DFT results

With GGA-PBEsol, we obtain for YAl3O6 in R3 a volume per atom of 9.6 Å³ per atom. With GGA-PBEsol, we obtain for ordered Cd0.5Zn0.5Cl2 in I-4, #82 a volume per atom of 27.7 Å³ per atom.